Calculations on interstitial O near the a-Al₂O₃/a-InGa₃Zn₂O₈ interface (6.4 Å into the amorphous InGa3Zn2O8 from interface 2, bonded to 1 O at charge +2, bonded to 1 Ga + 2 In + 1 Zn at charge -2) with HSE06 hybrid DFT (remark: one site in one model; the defect moves or rebonds away from this site) yield a net magnetic moment (spin only) in charge state -2 of 0.00 μ_B, a shortest bond length of the O atom, to Ga, charge state -2 of 1.899 angstrom and an IAO charge of the O atom, charge state -2 of -0.91 e. With HSE06 on r2SCAN+rVV10 geometries, we obtain for an m-ZrO₂ (001) slab in vacuum (P21/c, 6 cation layers) (with 2 H2O taken up on each face per 27 Å² cell) (remark: this method missed its lab check; sensitive to the arrangement of H; the k-mesh can miss a band edge) an ionisation energy from the bulk band edge (mean of both faces) of 7.09 eV.